Within SG4, a (110) slab of gallium monoxide in Imm2 (8.6 Å film) is found to have an E_vac − EF of 4.91 eV.
Within MVS, a (100) slab of V₅Si in Cmmm (4.1 Å film) is found to have an E_vac − EF of 4.69 eV.
A neutral C interstitial in Zr5N5O2 in C2/m (36-atom cell) was studied in r²SCAN, where its D(E) averaged from about 0.4 eV below to about 0.4 eV above EF equals 0.087 states/eV per atom.
A (001) slab of HfTi₅In₆ in Immm (6.3 Å film) was studied in PBEsol, where its E_vac − EF equals 4.14 eV.
A (110) slab of Ti₃GeC in Cmcm (6.0 Å film) was studied in HSE06, where its calculated energy band gap equals 0.00 eV.
Within OFR2, Ni substituting for Au in Mg4La2PdAu in Amm2 (1 in 4) is found to have a D(E) averaged from about 0.4 eV below to about 0.4 eV above EF of 0.611 states/eV per atom.
Within r²SCAN, Y₃RhPd₂In₂Sn in Amm2 is found to have a lattice parameter a of 3.803 Å, a unit cell dimension b of 13.26 Å, a cell parameter along the c axis of 7.681 Å, a ρ_calc of 7.983 g/cm^3, a nearest-neighbor distance averaged over all atoms of 2.856 Å and a closest atom–atom distance of 2.702 Å.
An Ir atom occupying a Mo lattice site in barium molybdate in C2/c (1 in 4) was studied in r²SCAN, where its lattice parameter a equals 7.958 Å, its unit cell dimension b equals 12.78 Å, its cell parameter along the c axis equals 5.626 Å, its mean distance between the dopant and its 4 nearest neighbours equals 1.816 Å and its relative change in volume per atom equals 0.518 %.